First-principles data

crystal	space group	theory	Debye temperature from elastic constants [K]
ScRhPt2	C2/m	r²SCAN	368.1
CuI2Cl	P21/m	r²SCAN	154.7